Simulation summary

Calculations on Si4 W3 (I4/mmm, No. 139) with r2SCAN meta-GGA yield a DOS at the Fermi level of 0.15 per eV per atom.
Calculations on CaAg2Al (Pnma) with r2SCAN meta-GGA yield a DOS at the Fermi level of 0.32 per eV per atom.
Calculations on Ba6 Cd2 In1 (Fmmm, No. 69) with r2SCAN meta-GGA yield a DOS at the Fermi level of 0.83 per eV per atom.
Calculations on Hf1 Ni2 Ta3 (Fmm2, No. 42) with r2SCAN meta-GGA yield a DOS at the Fermi level of 0.99 per eV per atom.